compound  symmetry  case  theory  remark  result
YPdAl  Pnma  (100) surface, ending in Y over Al  r²SCAN  -  WF 2.9 eV
Sr2BN2F  Pnma  Si on B's site, in the growth that favours it most  r2SCAN with HSE06 band edges  -  formation energy with the Fermi level at midgap 2.61 eV
monoclinic hafnia  P2_1/c  C_O-Y_Hf pair  HSE  C_O–Y_Hf(+5) has rearranged away from the named sites; C_O–Y_Hf(+5) may not be converged  E(3+/5+) - E_VBM 2.30 eV; E_CBM - E(3+/5+) 3.38 eV
Sr7Zr(BO3)6  R-3  B vacancy  r2SCAN with HSE06 band edges  -  E(3-/-) - E_VBM 3.19 eV; E_CBM - E(3-/-) 2.67 eV
Li3DySb2  P-3m1  Pr_Dy defect, in the growth limit that most favours this defect  r2SCAN with HSE06 band edges  -  formation energy with the Fermi level at midgap 0.07 eV
SnPO3F (tin(II) monofluorophosphate)  P2_1/c  F_O defect, 4e position (0.24, 0.58, 0.98), grown under conditions most conducive to this defect  r2SCAN+rVV10 with HSE06 band edges  -  formation energy with the Fermi level at midgap 0.75 eV
cubic diamond (carbon)  -  P_C-Sn_C pair  r²SCAN  P_C–Sn_C(-1) may not be converged  E(-/+) - E_VBM 3.61 eV
kesterite-type copper zinc germanium sulfide  -  Li_Zn defect, in the growth limit that most favours this defect  r2SCAN with HSE06 band edges  -  E_form at the VBM (q = 0) 0.92 eV; E_form at the VBM (q = -1) 1.00 eV
α-quartz silica  -  C_O-F_O pair  HSE  the host may rearrange around C_O–F_O(+3); C_O–F_O(+3) may not be converged; shallow levels aren't counted  q_max (most positive stable charge) 3 e
monoclinic germanium phosphide  -  Si_P defect, Wyckoff position 4i (0.34, 0, 0.32)  HSE  -  E(-/0) - E_VBM 0.04 eV; E_CBM - E(-/0) 1.08 eV
CaP  P-62m  interstitial H, in the growth that favours it most  r2SCAN with HSE06 band edges  further charges may be stable  formation energy with the Fermi level at midgap 0.73 eV
Y3BiO7  P-1  Mg_Y defect, chemical potentials from equilibrium with the compound's decomposition products, position 2i, (x, y, z) = (0.46, 0.99, 0.25)  r2SCAN with HSE06 band edges  -  formation energy with the Fermi level at midgap 1.35 eV
rock-salt yttrium arsenide  -  dilute Mn dopant  r²SCAN  it replaces Y  solution enthalpy at the solid solubility limit 1.29 eV; misfit volume ΔV -7.1 Å³ per solute atom; solute magnetic moment 4.4 μB
ordered GaSe0.5S0.5(0001) surface  P-3m1  S termination above Ga, from the bulk band edges  HSE  -  ionization potential 5.9 eV
GdGaO3  Pnma  -  r²SCAN  -  Ga–O nearest-neighbor distance 1.98 angstrom; Gd–O nearest-neighbor distance 2.28 angstrom
Gd2Ir3Al9(001) surface  Cmcm  2 Al termination above Al  r²SCAN  -  WF 4.6 eV
Sm2Cr2C3(100) surface  C2/m  a half-occupied layer of C termination above Sm  r²SCAN  -  isotropic surface stress f (tensile positive) 1.3 N/m
Mg2GeO4  Pnma  Sb on Ge's site  r2SCAN with HSE06 band edges  -  free-to-bound emission linewidth at 300 K (hole capture in charge state 0) 0.77 eV
Ca4(CN2)N2  Pnma  (001) surface, ending in Ca over N, from the bulk band edges  HSE  -  ionization potential 2.3 eV
A15 Mo3Si  Pm-3n  (110) surface, ending in Mo over Mo and Mo  r²SCAN  -  WF 3.8 eV
4H-silicon carbide  -  B_Si-Sc_Si pair  r²SCAN  -  energy of the lowest-lying structure found with net charge -2 and pair distance 4.36 Å, referenced to the closest pair -0.07 eV
Fe5Ni3(110) surface  Cmmm  a half-occupied layer of FeNi termination above Fe  r²SCAN  -  Δz of surface Ni (positive away from the slab center) -0.28 angstrom; Δz of surface Fe (positive away from the slab center) -0.12 angstrom
AgBiP2S6  P-1  P vacancy, site 2i at 0.06 0.39 0.93  r2SCAN+rVV10 with HSE06 band edges  further charges may be stable  E(-/+) - E_VBM 1.02 eV; E_CBM - E(-/+) 0.89 eV; E(3-/-) - E_VBM 1.75 eV; E_CBM - E(3-/-) 0.17 eV
InTiVF6(001) surface  C2/c  a half-occupied layer of In termination above 3 F, from the bulk band edges  HSE  -  electron affinity (EA) 2.0 eV